Calculated properties

* TaMoC2 [P-6m2, hexagonal], (11-20) surface, t_film = 8.9 Å: DFT (PBEsol) surface energy 3.31 J m-2
* Fe2PCl [P4mm, tetragonal]: DFT-LDA net magnetization 1.05 μ_B/atom
* NbMoSe4 [P-6m2, hexagonal], S on the Se site (SSe) (next to 3 Nb), on 1 of 16 sublattice sites: DFT (PBE) (remark: doubtful: it includes the strain energy of another functional's geometry) substitution energy E_sub -0.56 eV
* Cd4TeSe3 [P-43m], neutral Te vacancy, 32-atom cell: HSE06@PBE theoretical largest E_g near the Fermi energy 1.886 eV, theoretical energy gap between occupied and unoccupied states 1.886 eV
* Y2TaNbO8 [C2, monoclinic], N on the O site (NO) (site 1 of 4), on 1 of 16 sublattice sites: r2SCAN+rVV10 (remark: doubtful: it includes the strain energy of another functional's geometry) substitution energy E_sub 5.38 eV
* HfZr7N8 [C2/m, monoclinic], neutral H interstitial (H_{i}), 32-atom simulation cell, with respect to the elemental phases: r2SCAN+D3(BJ)-ATM (remark: doubtful: it includes the strain energy of another functional's geometry) formation energy E_f 1.26 eV
* WNbSe2Te2 [P3m1, trigonal]: PBE+D3(BJ) D(E) averaged from about 0.4 eV below to about 0.4 eV above E_F 0.468 states/eV per atom
* Pb5S2Se2Te [R-3m, rhombohedral], (11-20) surface, t_film = 8.6 Å: DFT (PBEsol) electron affinity 3.64 eV
* TiVMn2B2 [Fmm2, orthorhombic]: DFT (PBE) D(E) averaged from about 0.4 eV below to about 0.4 eV above E_F 0.860 states/eV per atom, degree of spin polarisation around E_F 1.89 %, largest on-site spin moment 0.213 μB
* AuAl [Pnma, orthorhombic], (001) surface, t_film = 9.4 Å: WC (remark: doubtful: it includes the strain energy of another functional's geometry) surface energy 1.51 J m-2
* TiSnO4 [Cmmm, orthorhombic], (100) surface, t_film = 10.0 Å: hybrid DFT (HSE06) theoretical E_g (direct) 2.493 eV
* GeSi2 [Imm2, orthorhombic], neutral Ge antisite on the Si site (GeSi) (next to 4 Si), 30 atoms per supercell: DFT (r2SCAN) mean outward relaxation of the nearest neighbours around the defect 0.035 Å, max. displacement of host atoms 0.036 Å
* AlAs, (110) surface, t_film = 12.2 Å: DFT (r2SCAN) theoretical E_g (direct) 1.944 eV; vs experiment: bulk AlAs (F-43m): smallest direct gap = 3.1 eV (300 K, at Gamma)
* GeSn2S3Se3 [Cm, monoclinic], atomically thin sheet, 1L nanosheet: rev-vdW-DF2 (remark: doubtful) VBM depth below vacuum 6.05 eV
* Pt3S2Se4 [C2/m, monoclinic]: rev-vdW-DF2 D(E) averaged from about 0.4 eV below to about 0.4 eV above E_F 0.247 states/eV per atom
* AuH4CoO4 [P-1], sheet, 1 layer: rVV10 (remark: doubtful: the cells may differ in a second way, such as a distortion that only some of them made, so their differences needn't come from the stated change) energy of cleavage 0.13 J m-2